compound	space group	system	theory	remark	result
freestanding (010)-oriented Hf$_{0.5}$Zr$_{0.5}$O$_2$ thin film 6 cation layers thick, cut from the ferroelectric orthorhombic Pca2_1 phase	-	polar axis c, Hf and Zr in alternate planes, 2×1 cell, bare, doped with 1 La for Hf and 1 interstitial H per 53 Å² cell, dopants in the outermost cation layer	r2SCAN+rVV10	this method missed its lab check; the doped film is only metastable with the dopants in the middle; includes a lasting rearrangement of the host with the dopants in the middle	La segregation energy with respect to the middle of the slab (negative values favour segregation) -1.788 eV per La
hexagonal HfB$_2$ (hafnium diboride)	P6/mmm	$\mathrm{Ta_{i}}$ migration	optB86b-vdW on r2SCAN geometries	not checked against measurements	energy of the true interstitial relative to the lowest-energy configuration, in which it occupies a host site 0.07 eV
Mo(110) with no preadsorbed species	-	band of the antisymmetric Si-F stretch of F bonded to Mo and Si (one mode per cell) at the reacting site before the step F* + SiF3* → SiF4 (earlier: SiF4 dissociates at its bond to F), 1.1 nm² cell	GGA-PBEsol	-	average length of the stretching bonds 1.678 Å
bare (110)-oriented tantalum surface	-	surface Ta atom (bonded to H and 10 Ta; level with the adsorbate-free surface's top heavy atom; one of 2 alike) beside reacted OH (split into O (on Ta) and H (on Ta)), coverage 0.81 per nm²	r2SCAN ΔSCF on r2SCAN+rVV10 geometries	other products may be lower	BE(Ta 4f7/2) relative to the Fermi edge with single-line experimental calibration 22.01 eV; Ta 4f7/2 CLS relative to the substrate component 0.45 eV; initial-state Ta 4f7/2 chemical shift referenced to the substrate signal 0.56 eV; final-state contribution to the Ta 4f7/2 core-level shift relative to the substrate peak -0.11 eV
Ir(111) with no preadsorbed species	-	band of the antisymmetric Ru-C stretch of CH bonded to two C and Ru (mixed with the skeletal bend at CH bonded to two C and Ru; the higher in wavenumber of 2 such; 3 modes per cell) at the reacting site after the step Ru(EtCp)2 → C14H17Ru* + H* (Ru(EtCp)2 dissociates at a C-H bond of an ethyl's CH3), 1.0 nm² cell	rev-vdW-DF2	the product may have lower forms	average length of the stretching bonds 2.187 Å
tetragonal TaAs (tantalum arsenide)	I4$_1$md	freestanding (001) thin film (t = 4.1 nm), 28 atomic layers, unlike faces with the top one Ta-terminated, 300 K, current along the less conductive in-plane <100> axis	PBEsol on rescaled r2SCAN geometries	not checked against measurements; the relaxation wasn't fully converged	ballistic electrical conductance per unit transverse length 9.61 G₀/nm; G$_{ballistic}$/A 0.183 ×10¹⁵ S/m²; per-area ballistic conductance ratio (G/A)/(G/A)_bulk 4.50; electrical conductivity normalized to the bulk value for the same constant relaxation time 3.35; relative contribution of the majority spin channel to the total ballistic conductance 52 %
A-lanthanum oxide	-	substitutional nickel on the lanthanum site ($\mathrm{Ni_{La}}$), charge +1, spin 2, about Cs symmetry, nucleus: La with 7 O at 2.37 to 2.76 Å, 3.93 Å from the atom with the most spin, mean of 2 alike	PBEsol on HSE06 geometries	a lower, rearranged state exists	∫(ρ↑ − ρ↓) dV over the atom's Voronoi cell 0.007 electrons
the reaction Ni(cyclo[CCHCHCHCH])* → Ni* + cyclo[CCHCHCHCH]* on Al-terminated NiAl(100)	-	-	harmonic transition-state theory on r2SCAN+rVV10//rev-vdW-DF2	the same calculation in rev-vdW-DF2 missed its lab check on barriers; the saddle has no imaginary mode on a rigid slab	log10(k$_f$/s⁻¹) at 200 °C 6.7; log10(k$_f$/s⁻¹) at 300 °C 7.9; log10(k$_f$/s⁻¹) at 400 °C 8.7; lg(k$_{rev}$/s⁻¹) at 300 °C, site-normalised, unit coverages 9.9
W (tungsten)	Im$\bar{3}$m	periodically ordered alloy containing 1 Ir_W per 16 W lattice sites, neutral W15Ir cell of symmetry Pm-3m, in tension along [100], other stresses relaxed	r²SCAN	-	volume strain ε$_V$ in tension at ε = 15% 4.0 %
AlN(0001) with 3/4 ML of F (1 ML = one per top-layer Al atom)	-	surface Al atom (bonded to F and 3 N; 1.7 Å below the adsorbate-free surface's top heavy atom) beside intact adsorbed GaMe3, coverage 1.00 per nm²	HSE06 ΔSCF on r2SCAN+rVV10 geometries	its lab check passed, but had no case like this; the slab has an unscreened polarization field; the slab's own field lowers the top's lines by roughly 0.55 eV against the substrate's; at best metastable, as a reacted form is lower; a bond of the surface opens	Al 2p3/2 CLS relative to the substrate component -0.45 eV
inward diffusion of N at the Ru(10-11) surface	-	the most weakly bound atom of an adsorbed layer of 10.6 N atoms/nm² (7 per cell), with the others left on the surface, from its most stable site up to 2.15 Å deep to that 2.15 to 4.3 Å deep	RPBE on rescaled rev-vdW-DF2 geometries	not checked against measurements	E$_a$ (overall, without ZPE) 1.38 eV
amorphous In-Ga oxide (In:Ga = 1:1)	-	O atom (bonded to 3 Ga; 3.20 Å from the defect) at interstitial H (charge +1; as a hydroxyl; nearest metals Ga at 2.4 Å, Ga at 2.7 Å, In at 2.8 Å, In at 2.8 Å and In at 2.8 Å)	HSE06 on r2SCAN geometries	such values missed their lab check; a learned potential made the glass	¹⁷O quadrupolar coupling constant C_Q 5.40 MHz
the reaction NiCp2* + H* → Ni(Cp)* + CpH* on Al-terminated Ni2Al3(10-11)	-	-	rev-vdW-DF2	this method missed its lab check; the path may rise further; only an estimate, as no saddle converged	barrier height from the separately adsorbed reactants 1.90 eV
pristine Si(100) in the p(2×2) asymmetric-dimer structure	-	band of the symmetric N-C stretch of CH3 bonded to N (mixed with the rock of CH3 bonded to N; the higher in wavenumber of 2 such; 2 modes per cell) at the reacting site after the step HfCp(NMe2)3 → Hf(C5H5)(NMe2)2* + NMe2*, 1.2 nm² cell	rev-vdW-DF2	the product may have lower forms	intensity-weighted average harmonic wavenumber 947 1/cm
non-crystalline InGaZnO$_4$	-	Ga atom (bonded to 4 O; 3.28 Å from the defect) at an O vacancy holding one H (charge -1; as H on metal; the missing O was bonded to 2 Ga and 1 Zn; nearest metals Ga at 1.4 Å, Zn at 1.9 Å, Ga at 2.3 Å, Ga at 3.0 Å and Zn at 3.4 Å)	HSE06 on r2SCAN geometries	such values missed their lab check; a learned potential made the glass; it may ionize in a larger cell; metals trap two of the electrons, and in HSE06 such forms are almost never as stable as charge +1	⁷¹Ga quadrupole coupling constant (C_Q) -11.6 MHz
amorphous Ga-Zn oxide (Ga:Zn = 1:5)	-	O atom (of a hydroxyl; neighbours Zn at 1.92 Å (which has 4 O), Zn at 1.95 Å (4 O); H at 0.991 Å; 0.99 Å from the defect) at interstitial H (charge +1; as a hydroxyl; nearest metals Zn at 2.5 Å, Zn at 2.5 Å, Zn at 2.6 Å, Zn at 2.8 Å and Zn at 2.9 Å)	LAK ΔSCF on r2SCAN geometries	a learned potential made the glass; includes a lasting rearrangement of the glass; without the cell's charged background, about 0.2 eV higher per unit of positive charge	E$_B$(O 1s) − ⟨E$_B$(O 1s, defect-free film)⟩ 1.20 eV
hydroxylated m-HfO$_2$ (($\bar{1}$11)) with surface densities of 2.3 terminal OH, 2.3 bridging OH and 2.3 H$_2$O per nm²	-	reaction O-H* + Sn(NMe2)4 → O-Sn(NMe2)3* + HNMe2 (first ligand exchange), 1.31 nm² cell	HSE06-D3(BJ)//r2SCAN+rVV10	r2SCAN+rVV10 missed its lab check on barriers; a barrierless path may exist	transition-state energy relative to the adsorbed state 0.12 eV; apparent barrier referenced to separated reactants -1.31 eV; E$_b$,rev referenced to the adsorbed products 0.07 eV
a-In-Ga-O (cation ratio In:Ga = 3:1)	-	O atom (bonded to 4 In at 2.09 to 2.33 Å), defect-free, quenched sample 7	LAK on r2SCAN geometries	such values missed their lab check; a learned potential made the glass	¹⁷O quadrupolar coupling constant C_Q -2.10 MHz
SiH$_3$N(CH$_3$)$_2$* → SiH$_2$N(CH$_3$)$_2$* + H* on F-precovered, Si-terminated tetragonal WSi$_2$(112) (14.5 F/nm²)	-	1.24 nm² cell	harmonic transition-state theory on rev-vdW-DF2	this method missed its lab check on clean surfaces' barriers; the layer has a lower arrangement that the search missed; the surface itself rearranges; the layer rearranges into a higher form than its reference, and a lower one may exist; may include a further rebuilding of the surface; any barrier to entering the layer is left out; may be too fast, as any rise to the separated fragments isn't counted	log10 of the reactive uptake coefficient at 300 °C, excluding site blocking by the layer -7.9
monoclinic ZrO2	P21/c	Si on Zr's site next to a vacancy of O, charge -1, spin 1/2, on the O site with 3 Zr at a mean 2.09 Å, about C1 symmetry, nucleus: O with 1 Si at 1.69 Å and 2 Zr at 2.10 to 2.22 Å, 1.69 Å from the atom with the most spin	DD-PBE0 on HSE06 geometries	-	isotropic hyperfine parameter a for ¹⁷O -26.8 MHz; ¹⁷O anisotropic hfi parameter (A∥ − a)/2 -6.08 MHz; ¹⁷O quadrupolar coupling constant C$_Q$ -2.92 MHz; ∫(ρ↑ − ρ↓) dV over the atom's Voronoi cell 0.039 electrons
a-Ga-Zn-O (cation ratio Ga:Zn = 1:1)	-	Zn atom (bonded to 4 O; 2.85 Å from the defect) at an O vacancy holding one H (charge +1; as H on metal; the missing O was bonded to 2 Ga and 1 Zn; nearest metals Ga at 1.8 Å, Ga at 1.9 Å, Zn at 2.6 Å, Zn at 2.9 Å and Ga at 3.3 Å)	r²SCAN	such values missed their lab check; a learned potential made the glass	⁶⁷Zn quadrupole coupling constant (C_Q) 10.9 MHz; electric field gradient asymmetry parameter 0.87
SiO$_2$(101) (α-cristobalite, 4.9 single silanols/nm²)	-	band of the Si-O stretch of OH bonded to Si (mixed with the motion of the slab's own bonds; the higher in wavenumber of 2 such; one mode per cell) at the reacting site before the step O-HfI3* + H2O → O-HfI2(OH)* + HI (earlier: HfI4 binds at O-H and loses I as HI), 1.6 nm² cell	GGA-PBEsol	not checked against measurements	IR band intensity per simulation cell (electric field along the surface normal) 0.1 km/mol
bare Cu2O(111)	-	surface Cu atom (bonded to H and O, and to Si of the adsorbate; 0.6 Å below the adsorbate-free surface's top heavy atom; one of 2 alike) beside reacted Si2H6 (split into SiH3 (on Cu and O) and SiH3 (on Cu)), coverage 0.81 per nm²	HSE06 ΔSCF on r2SCAN+rVV10 geometries	its lab check passed, but had no case like this; another termination may be more stable; the surface is metastable, as it has a lower form; includes a rearrangement of the slab; other products may be lower; less sure for a transition metal in a compound	Cu 2p3/2 CLS relative to the substrate component 0.90 eV
amorphous indium gallium zinc oxide with an atomic ratio of In:Ga:Zn = 1:4:1	-	Zn atom (bonded to 4 O; 3.64 Å from the defect) at an O vacancy (charge +2; the missing O was bonded to 2 Ga and 1 Zn; nearest metals Zn at 2.0 Å, Ga at 2.4 Å, Ga at 3.0 Å, Zn at 3.5 Å and In at 3.6 Å)	r²SCAN	not checked against measurements; a learned potential made the glass; without the cell's charged background, about 0.2 eV higher per unit of positive charge; with the core hole its sign may differ	initial-state zinc 1s core-electron binding energy minus its mean value in the film without defects 0.37 eV; change in the atom's initial-state Zn 1s binding energy on introducing the defect 0.15 eV
rhombohedral barium titanate	-	substitutional bromine on the oxygen site ($\mathrm{Br_{O}}$)	HSE	this method missed its lab check on levels	photoluminescence linewidth at 300 K for recombination of a valence-band hole with the defect in charge state 0 0.71 eV
amorphous GeS2	-	one triplet O2 molecule, at one cell's bottleneck, in a ring of 9 Ge and 9 S atoms, centred 2.48 Å from the nearest atom of the undisturbed glass, closest contact O to S 3.00 Å	PBE0-D3(BJ) on r2SCAN+rVV10 geometries	not checked against measurements; a learned potential made the glass; the search can miss sites where the gas takes an electron or reacts; the top is approximate, as no saddle converged	activation energy of permeability (peak of the lowest-barrier path across the glass, gas-phase reference) 0.20 eV; E$_{TS}$ − E$_{min}$ for diffusion (TS: highest point of the easiest path through the glass, min: lowest-energy site) 0.41 eV
reaction Rh(acac)(cod)* → Rh(cod)* + acac* on Rh(211) precovered with 11.2 H per nm²	-	1.78 nm² cell, acac: acetylacetonate, cod: 1,5-cyclooctadiene	rev-vdW-DF2	this method missed its lab check on clean surfaces' barriers; the clean surface was searched harder than the layer; only an estimate, as no saddle converged	TS energy shift, covered minus clean surface, gas-referenced 1.34 eV
crystalline GaAlAs$_2$ (P-4m2) with 3.4×10²⁰ cm⁻³ of C impurities at 1.56% As-site occupancy	-	ordered alloy, periodic array of neutral dopants, at the undoped r2SCAN lattice, no spin-orbit coupling	r²SCAN	not checked against measurements	E$_{VBM}$ − E$_F$ 0.116 eV; energy difference between the conduction band edge and the Fermi level (E$_c$ − E$_F$) 1.544 eV
cubic Al (aluminum)	Fm$\bar{3}$m	randomly distributed Ru_Al substitutional defects, 12.0 per 100 lattice sites, atoms at rest, averaged over directions	LDA + Kubo-Greenwood on PBEsol geometries	-	residual resistivity ρ$_0$ 69.0 uOhm cm; residual electrical resistivity normalized by defect concentration 5.7 μΩ cm per % of sites
InSb (space group F-43m) doped with 9.0×10²⁰ cm⁻³ Te occupying 6.25% of the Sb sublattice	-	periodic array of neutral dopants, at the undoped r2SCAN+rVV10 lattice, no spin-orbit coupling	TASK on r2SCAN geometries	the same calculation in HSE06 missed its lab check; the sampled k-points may miss some valleys	Fermi level with the valence band maximum set to zero 1.521 eV; doping-induced increase in optical bandgap 1.215 eV; electron optical effective mass 0.221 m_e; unscreened free-carrier plasma energy 2.37 eV
ordered Hf$_{0.5}$Zr$_{0.5}$O$_2$	Pc	nitrogen–tungsten complex ($\mathrm{N_{O}}$–$\mathrm{W_{Hf}}$), polar orthorhombic phase, Hf and Zr in alternate (001) planes, charge 0, spin 1/2, on the O site with 2 Hf and 1 Zr at a mean 2.11 Å, about C1 symmetry, nucleus: O with 1 W at 1.99 Å and 2 Zr at 2.06 to 2.20 Å, 1.99 Å from the atom with the most spin	r2SCAN on HSE06 geometries	in a test radical the isotropic part was over 25% off the all-electron value	isotropic hyperfine parameter a for ¹⁷O -4.53 MHz; ¹⁷O anisotropic hfi parameter (A∥ − a)/2 -5.86 MHz
polar-face SiO$_2$/4H-SiC structure with one Si atom near the interface replaced by C	-	1.3 Å into the amorphous SiO2 from interface 2, the C face, (000-1), of 4H-SiC against SiO2, at a site bonded to 4 O, Fermi level at the VBM of 4H-SiC, against graphite and Si	HISS	one site in one model; involves a charge that breaks a bond of the interface's own; not checked against measurements	ΔE$_f$, charge state -1 9.67 eV